formula  space group  case  functional  work function φ [eV]
Pt2Si3 (0001)  P6_3/mmc  -  DFT-PBEsol  4.36
IrAu8 (301)  I4/mmm  -  DFT (r2SCAN)  5.29
hexagonal Mn5Si3  P63/mcm  (10-10) surface  DFT (r2SCAN)  4.73
epsilon-dititanium nitride (310)  -  -  DFT (r2SCAN)  4.07
KCu2S3 (010)  Cmcm  -  DFT (r2SCAN)  3.02
BaN2  C2/c  (111) surface  DFT (r2SCAN)  1.95
C14 Laves phase ScTc2  P63/mmc  (21-30) surface  DFT (r2SCAN)  3.88
NdRhIn2  Cmcm  (170) surface  DFT-PBEsol  3.57
Fe8Co2Cu (112)  C2/m  -  DFT (r2SCAN)  4.79
TiSnSb (010)  Fddd  -  DFT (r2SCAN)  4.09
V2RuB2 (061)  Cmmm  -  DFT (r2SCAN)  4.35
MgTa2N3 (11-22)  P6_3/mcm  -  DFT (r2SCAN)  3.87
Sr3CrN3 (10-11)  P6_3/m  non-spin-polarized  DFT (r2SCAN)  2.52
CuHgTe2 (103)  I-42d  -  DFT (r2SCAN)  5.14
TiVW2 (110)  Fm-3m  -  DFT (r2SCAN)  4.79
Hf3Co4Ge2Si2  Immm  (121) surface  DFT (r2SCAN)  4.39